Simulation summary

Formula & Case & Theory & Remark & Result \\
\hline
isolated Mo⁰–Xe⁰ atom pair & lowest-lying state found, unrestricted orbitals & scalar-relativistic CCSD(T) & unlike r2SCAN's & net number of unpaired spins (1.3 Å apart) 0.00; net number of unpaired spins (1.4 Å apart) 0.00 \\
dissociation step *CHCCH → *CHC + *CH on the (100) facet of TiN terminated by both N and Ti & - & harmonic transition-state theory on r2SCAN+rVV10//rev-vdW-DF2 & the same calculation in rev-vdW-DF2 missed its lab check on barriers & log10 of the forward rate constant in s⁻¹ (200 °C) -11.2; log10 of the forward rate constant in s⁻¹ (300 °C) -6.9; log10 of the forward rate constant in s⁻¹ (400 °C) -3.9; log10 of the backward rate constant in s⁻¹ (300 °C, per site at unit coverages) 3.7 \\
amorphous In-Ga-Zn-O (In:Ga:Zn = 4:2:3) & O atom (bonded to 2 In and 1 Zn; 2.94 Å from the defect) at interstitial H (charge -1; as a hydroxyl; nearest metals In at 2.4 Å, In at 2.5 Å, Ga at 2.9 Å, Ga at 2.9 Å and In at 3.1 Å) & r2SCAN & not checked against measurements; a learned potential made the glass; it may ionize in a larger cell; metals trap two of the electrons, and in HSE06 such forms are almost never as stable as charge +1; includes a lasting rearrangement of the glass; without the cell's charged background, about 0.2 eV higher per unit of positive charge; with the core hole its sign may differ & initial-state O 1s binding-energy shift (relative to its element's mean in the defect-free film) -0.39 eV; initial-state O 1s binding-energy shift (relative to the same atom without the defect) 0.03 eV \\
c-silicon & lattice vacancy, spin state with total moment 1 μB for defect charge -1 and 0 μB for defect charge -2 & r2SCAN + one-dimensional multiphonon theory with HSE06 coupling & the spin is unsure; a lower electronic state was found; one vibration describes it poorly; such values missed their lab check badly, and real capture can be far faster & direct multiphonon capture cross-section at 300 K (electron capture at charge -1) 9.1e-19 cm² \\
amorphous SiO₂ with 4.1 OH per 100 Å² of surface & reaction [C2H2N3]* + Ru(EtCp)2 → EtCp* + [C2H2N3]Ru(EtCp) (Ru(EtCp)2 = bis(ethylcyclopentadienyl)ruthenium) at a full inhibitor layer of 1,2,4-triazole (bound by triazole + OH* → C2H2N3* + H2O; 3.4 per nm²), 1.45 nm² periodic slab, gas held at 10 Pa & transition-state theory on HSE06-D3(BJ)//r2SCAN+rVV10 & not checked against measurements; one patch of a glass that a learned potential made; the by-product is still bonded; the slab has a lower form; with estimated vibrations & Arrhenius activation energy of desorption of the gaseous product (250 °C) 0.95 eV; log10 of the rate constant of desorption of the gaseous product in s⁻¹ (250 °C) 10.1 \\
hydroxylated rutile SnO2(110), with 4.7 terminal OH and 4.7 bridging OH per nm² & inhibitor layer of (dimethylamino)trimethylsilane (bound by SiMe3(NMe2) + H* → SiC3H9* + C2H7N), slab cell with a surface area of 1.29 nm² & ωB97M-V//r2SCAN+rVV10 & r2SCAN+rVV10 missed its lab check on layers' densities and losses; this layer may not form & reaction energy per added molecule (from 0 to 0.8 per nm²) -0.83 eV; reaction energy per added molecule (from 0.8 to 1.6 per nm²) -0.89 eV; reaction energy per added molecule (from 1.6 to 2.3 per nm²) -0.97 eV; reaction energy per added molecule (from 2.3 to 3.1 per nm²) 0.20 eV \\
gaseous ZrEtCl3 & - & PBE0-D3(BJ) & - & Zr-C distance (centre to ligand) 2.172 Å; Zr-Cl distance (centre to ligand) 2.334 Å; intrinsic atomic orbital charge on the central Zr 1.32 e; Bader charge on the central Zr 2.30 e \\
short-circuited TiN(111)/Hf₀.₅Zr₀.₅O₂(001)/TiN(111) capacitor with a polar Pca2_1 film and Ti-terminated electrodes & 8 cation planes thick, ordered alloy, rock-salt TiN strained to fit the film, abrupt single-domain model, polarization counted from cubic fluorite, polarized from bottom to top, with one O vacancy between cation planes 5 and 6 from the bottom, on a site that is fourfold in the bulk, one per 79 Å², neutral cell, planes counted from the interface that the polarization points away from & r2SCAN+rVV10 & not checked against measurements; the film became distorted at an interface & density of states at the Fermi level in cation plane 1 0.23 per eV per cation; density of states at the Fermi level in cation plane 2 0.013 per eV per cation; density of states at the Fermi level in cation plane 3 0.0019 per eV per cation; density of states at the Fermi level in cation plane 4 0.00049 per eV per cation; density of states at the Fermi level in cation plane 5 0.0028 per eV per cation; density of states at the Fermi level in cation plane 6 0.018 per eV per cation \\